{"formula": "intermediate complex in the ligand exchange IrF6 + SiCl4 → IrClF5 + SiCl3F in the gas phase", "case": "quartet, whose only reacting bonds are the old Ir-F and the new Si-F", "xc": "ωB97X-D3(BJ)", "r_Si–F (bond formed during the reaction) [Å]": 1.65, "Mayer bond order (MBO) of the Si–F bond created during the reaction": 0.86}
{"formula": "product complex (PC) for the silylation InF3(g) + Si2H6(g) → In(SiH3)F2(g) + SiH3F(g)", "case": "singlet", "xc": "ωB97X-D3(BJ)", "r_Si–F (bond formed during the reaction) [Å]": 1.66, "Mayer bond order (MBO) of the Si–F bond created during the reaction": 0.85}
{"formula": "intermediate in the aqueous cleavage of the Si-F bond of Si(OSiH3)3-F (a cluster model of fluorinated SiO2) by water (helped by HF)", "case": "3 further explicit waters, etchant at 1 mol/L, associative path; at this point: adduct", "xc": "B3LYP-D4/C-PCM", "d(Si–F) for the bond to the leaving group [Å]": 1.751}